ωB97M-V//ωB97X-D3(BJ) gives the gas-phase silylation RhCl(PF3)2 + SiHCl3 → Rh(SiCl3)(PF3)2 + HCl (remark: not checked against measurements) an enthalpy of the singlet transition state for step 2 of 2 relative to the separated reactants at 298 K of -6.8 kJ mol⁻¹. ωB97X-D3(BJ) predicts that the gas-phase protolysis Ni(acac)2 + HN(CH3)2 → Ni(N(CH3)2)(acac) + Hacac (Hacac: acetylacetone (enol), acac: acetylacetonate) (remark: a ground state's spin is unsure) has a length of the reacting Ni–O bond in the first reactant of 1.93 Å, a Mayer bond order of the reacting Ni-O bond in the first reactant of 1.03 and a Hirshfeld charge q_Ni in reactant 1 of 0.42 e.